Calculated properties

Calculations on the orthorhombic CuGeAsTe(103) surface (space group I2<sub>1</sub>2<sub>1</sub>2<sub>1</sub>) with r2SCAN+rVV10 yield an E<sub>vac</sub> − E<sub>F</sub> of 4.89 eV.
Calculations on the (10-1) surface of FeCo6Al3 (space group P21/m) with DFT-r2SCAN yield an E<sub>vac</sub> − E<sub>F</sub> of 4.34 eV.